crystal & space group & case & method & calculated direct band gap [eV] & experiment \\
\hline
Li3AgCl3Br & I4mm & (100) surface, 10.3 Å film & HSE03 & 4.641 & - \\
SiS2 & P42/nmc & 2D slab, 1L nanosheet & RPBE+D3 & 2.338 & - \\
hexagonal Na3Sb & P63/mmc & (10-10) surface, 4.6 Å film & LDA & 0.414 & Na3Sb (hexagonal, P63/mmc): band gap 1.1 eV (n-type photocathode) \\
Ge2NI & Pmn21 & sheet, 1 layer & PBE & 0.942 & - \\
thortveitite-type Sc2Si2O7 & - & (110) surface, 5.1 Å slab & PBE & 3.766 & - \\
MoSSe & P-3m1 & 2D slab, 2 monolayers & r2SCAN+D3(BJ) & 1.065 & - \\
ordered Sr0.5Ca0.5O & P-6m2 & (11-20) surface, 8.5 Å slab & HSE06+D3(BJ) & 1.905 & - \\
zinc-blende InP & F-43m & (110) surface, 16.9 Å slab & HSE06@PBE & 1.478 & bulk InP (sphalerite, F-43m): band gap 1.35 eV (at Γ) \\